{"formula": "SnGe", "sg": "R-3m", "case": "(0001) surface, 7.1 Å film, hydrogen-capped", "xc": "DFT-PBE", "remark": "doubtful: it includes the strain energy of another functional's geometry", "surface energy relative to the bulk and H2 molecules [J/m²]": 0.342}